First-principles data

(001)-oriented polar orthorhombic Hf$_{0.5}$Zr$_{0.5}$O$_2$ (space group Pca2_1) between short-circuited oxygen-terminated RuO$_2$(100) electrodes, 10 cation planes thick, ordered alloy, rutile RuO2 strained to fit the film, abrupt single-domain model, polarization counted from cubic fluorite
functional: TASK on r2SCAN+rVV10 geometries
remark: the same calculation in r2SCAN+rVV10 missed its lab check; sensitive to spin; includes any change in the interface's bonding
change in the electron barrier on polarization switching (pointing away from the electrode minus toward it): 1.78 eV

a shorted capacitor of polar (Pca21) Hf0.5Zr0.5O2 (111) between Ru(0001) electrodes, 6 cation planes thick, ordered alloy, hcp Ru strained to fit the film, abrupt single-domain model, polarization counted from cubic fluorite, with Nb in place of the metal of the electrode's first plane at its top interface, polarized away from the top interface, at the interface that the polarization points away from
functional: r2SCAN+rVV10
remark: not checked against measurements
areal density of contacts from the film's O to the electrode's Nb: 22.1 per nm²
shortest length of contacts from the film's O to the electrode's Nb: 2.18 Å
mean length of contacts from the film's O to the electrode's Nb: 2.31 Å
areal density of contacts from the film's Zr to the electrode's Nb: 17.7 per nm²
shortest length of contacts from the film's Zr to the electrode's Nb: 3.06 Å
mean length of contacts from the film's Zr to the electrode's Nb: 3.45 Å

water-induced Si–O bond scission in aqueous Si(OSiH$_3$)$_2$(OH)-OH (a molecular model of SiO$_2$), in neat water with 3 additional explicit waters, associative route
functional: r2SCAN-D4/SMD//B3LYP-D4
remark: this method missed its lab check; in ωB97M-V/SMD it lies below a neighboring minimum, so is no barrier from that side
Gibbs energy of the second transition state relative to the separated reactants (2 H transfers, 25 °C): 71.0 kJ/mol
Gibbs energy of the third transition state relative to the separated reactants (H transfer, 25 °C): 65.1 kJ/mol
Gibbs energy of the fourth transition state relative to the separated reactants (Si-O breaks, 25 °C): 49.0 kJ/mol

Ti (P6$_3$/mmc), Ru interstitial migration
functional: RPBE on r2SCAN geometries
remark: not checked against measurements; activation energies built on it missed their lab check
migration barrier (along [001]): 0.28 eV
migration barrier (in all three dimensions): 0.28 eV

free-standing α-Ga$_2$O$_3$(10$\bar{1}$0) slab (corundum, R$\bar{3}$c) with 13 cation layers, indexed with a = 5.0 Å, b = 5.0 Å, c = 13.4 Å, no adsorbates
functional: LDA on r2SCAN+rVV10 geometries
remark: not checked against measurements
surface energy (mean of both faces): 1.86 J/m²
energy relative to the bulk β (C2/m) phase: 293.3 meV per cation
energy of the crystal that it was cut from relative to the bulk β (C2/m) phase: -6.1 meV per cation
magnitude of the difference between its faces' vacuum levels: 0.00 eV

oxidation of the Ge–Sn bond in the GeSn cluster model GeH$_2$(OH)-SnH$_3$ by H$_2$O$_2$ in aqueous solution, extra explicit H2O: 3, etchant: 1 mol/L, reaction type: multistep oxidation
functional: PBE0-D3(BJ)/SMD//B3LYP-D4
remark: this method missed its lab check
Gibbs energy of the reactant complex relative to the separated reactants (25 °C): 18.8 kJ/mol
Gibbs energy of the first transition state relative to the separated reactants (Ge-O forms and 2 H transfers, 25 °C): 87.2 kJ/mol
Gibbs energy of the intermediate relative to the separated reactants (adduct, 25 °C): 84.9 kJ/mol
Gibbs energy of the second transition state relative to the separated reactants (Sn-O forms, Ge-Sn breaks and O-O breaks, 25 °C): 120.2 kJ/mol
Gibbs energy of the product complex relative to the separated reactants (25 °C): -331.1 kJ/mol

non-crystalline In–Ga–Zn oxide with [In]:[Ga]:[Zn] = 2:1:3, O atom (neighbours Zn at 1.87 Å (which has 3 O), Zn at 1.98 Å (4 O), Zn at 2.04 Å (4 O), Zn at 2.07 Å (5 O); 2.93 Å from the defect) at an O vacancy (charge +2; the missing O was bonded to 2 Ga and 1 Zn; nearest metals Ga at 1.4 Å, Zn at 2.2 Å, Ga at 2.5 Å, Zn at 2.7 Å and Zn at 2.8 Å)
functional: r2SCAN
remark: such values missed their lab check; a learned potential made the glass; includes a lasting rearrangement of the glass
quadrupole coupling C_Q of ¹⁷O: 1.22 MHz
field-gradient asymmetry η: 0.48

dissociation of adsorbed Ru(cyclo[CCHCHCHCH]) into Ru* and cyclo[CCHCHCHCH]* on Ru(0001)
functional: harmonic transition-state theory on rev-vdW-DF2
remark: this method missed its lab check on barriers; an adsorbate's ring lies on the surface, and has nearly left its metal
log10 of the forward rate constant in s⁻¹ (200 °C): 4.9
log10 of the forward rate constant in s⁻¹ (300 °C): 6.3
log10 of the forward rate constant in s⁻¹ (400 °C): 7.4